SrAuIn (No. 62), (010) face, film thickness 9.5 Å | DFT-PBEsol | density of states N(E) averaged over approximately EF ± 0.2 eV: 0.509 states/eV per atom
orthorhombic ZnSiN2 (No. 33), substitutional iron impurity at the silicon site, 25% Fe doping | DFT-HSE06 | calculated largest energy gap near the Fermi level: 1.713 eV | calculated occupied-unoccupied gap: 0.000 eV | total spin magnetic moment of the cell: 4 Bohr magnetons | highest spin moment of any atom: 3.668 Bohr magnetons
FeIr2Rh (No. 139), (100) face, film thickness 5.7 Å | HSE03 | vacuum work function: 4.94 eV
TaNbMo2 (No. 123), (110) face, film thickness 6.8 Å | HSEsol+SOC | calculated Eg: 0.00 eV
Sr2CaPt7Si2 (No. 12), substitutional potassium impurity at the strontium site, 1 in every 6 substituted | DFT-PBEsol | density of states N(E) averaged over approximately EF ± 0.4 eV: 0.341 states/eV per atom
ilmenite-type ZnGeO3, substitutional nickel impurity at the zinc site, 1 in every 8 substituted | DFT-r2SCAN | length of lattice vector a: 4.961 angstrom | unit-cell parameter c: 13.83 angstrom | average nearest-neighbor distance at the 3-coordinate dopant site: 2.030 angstrom | volume change per atom: -0.376 %
WVS3Te (No. 156) | HSE06+D3(BJ) | highest spin moment of any atom: 1.199 Bohr magnetons
NbTa8 (No. 139) | DFT-PBEsol | bulk modulus K: 204 GPa
SrCoGe2 (No. 166), (11-20) face, film thickness 4.0 Å | PBEsol+DMFT | maximum dynamically screened moment of a d shell in the paramagnetic state: 0.646 Bohr magnetons | max. d-shell μ_inst: 1.456 Bohr magnetons | m*/m_band: 1.880
Ca2Pb4Te3Se3 (No. 47) | DFT (LDA) (remark: doubtful: it includes the strain energy of another functional's geometry) | formation energy from the elements: -0.85 eV atom⁻¹
Ge7Si5 (No. 6), neutral vacancy on the silicon sublattice (site 4 of 5), supercell of 24 atoms | DFT-HSE06 | calculated occupied-unoccupied gap: 0.000 eV
Sc2Te3 (R-3c), (0001) surface, 13.2 Å film | HISS+SOC (remark: doubtful: it includes the strain energy of another functional's geometry) | γ_surf: 0.08 J/m2